Simulation summary

Mn3WO6 (space group R-3, no. 148), -1.5% uniaxial strain along [11-20], other dimensions held; r2SCAN (remark: not the ground state; doubtful); hole effective mass mh* harmonically averaged over directions 2.260 m0